We ran PBEsol on the hafnium niobium boride Hf2Nb2B3 (C2/m) (under biaxial strain of -1% in the (001) plane) and found that its density of states within about 0.2 eV of the Fermi level is 0.474 states/eV per atom, its energy relative to the unstrained cell is 3.285 meV/atom and its mean in-plane stress, positive in tension is -3.386 GPa.